Calculated properties

Formula; Symmetry; Theory; Theoretical electronic band gap [eV]
MgCd2ZnSe4; No. 156; GGA-PBEsol; 0.90